rev-vdW-DF2 run on Hf3PtSe8 (P1), Cm-type ordering (remark: doubtful: a label or description may not fit the structure that was computed) finished: energy relative to the C2/m ordering = 0.005 meV atom⁻¹